Computed values

r2SCAN meta-GGA run on NiFePt2Ca4N2 (I4/mmm), +1.6% isotropic strain within the (001) plane finished: magnetic moment per atom = 0.20 μB/atom
DFT-LDA run on Cd3MnSe4 (P-42m) (remark: doubtful: it includes the strain energy of another functional's geometry) finished: ΔHf = -0.37 eV per atom